Simulation summary

gas-phase dissociation SiMe2(iPr) → SiMe2 + iPr by r²SCAN-D4//ωB97X-D3(BJ) (remark: not checked against measurements) → bond dissociation energy at 0 K 2.41 eV
gas-phase dissociation B(SiMe3)Cl2 → BCl2 + SiMe3 by PBE0-D3(BJ)//ωB97X-D3(BJ) (remark: not checked against measurements) → bond dissociation energy at 0 K 3.69 eV
gas-phase dissociation CF3COMe → CF3CO + CH3, parent molecule: 1,1,1-trifluoroacetone by ωB97M-V//ωB97X-D3(BJ) (remark: not checked against measurements) → bond dissociation energy at 0 K 3.83 eV
gas-phase dissociation SiH2(iBu) → SiH(iBu) + H by CCSD(T)//ωB97X-D3(BJ) (remark: not checked against measurements) → bond dissociation energy at 0 K 2.85 eV
removal of one fluorine atom from an isolated IrOF molecule to leave IrO by B2GP-PLYP-D3(BJ)//ωB97X-D3(BJ) (remark: not checked against measurements; a ground state's spin is unsure) → bond dissociation energy at 0 K 5.35 eV
removal of one hydrogen atom from an isolated SiH2(CO) molecule to leave SiH(CO) by ωB97M-V//ωB97X-D3(BJ) (remark: not checked against measurements) → bond dissociation energy at 0 K 2.97 eV
removal of GeH3 from gaseous GeH(GeH3) to leave GeH by PBE0-D3(BJ)//ωB97X-D3(BJ) (remark: not checked against measurements) → bond dissociation energy at 0 K 2.34 eV
gas-phase dissociation SiCl2(OEt) → SiCl(OEt) + Cl by r²SCAN-D4//ωB97X-D3(BJ) (remark: not checked against measurements) → bond dissociation energy at 0 K 3.00 eV